Computed values

Compound  Symmetry  System  Functional  Remark  Electron affinity χ [eV]
PbSnTe2  P4/mmm  (110) surface, 9.7 Å film  RPBE  -  3.7
Ir2SbAsS2  P21  (001) surface, 5.9 Å film  DFT-PBE  -  4.4
BiSb₃Se₂Te₄  Pm  2D slab, N = 2 layers  r2SCAN+D3(BJ)  doubtful  4.0
TiWO5  Pmn21  (100) surface, 7.6 Å film  DFT-PBE  -  4.7